DFT results

HSE06 on r2SCAN geometries run on amorphous InGaZnO4 (cooled at 270 K/ps), O atom (bonded to 1 In and 2 Zn at 1.89 to 2.07 Å), defect-free, quenched sample 7 (remark: such values missed their lab check; a learned potential made the glass) finished: ¹⁷O QCC (C_Q) = 3.98 MHz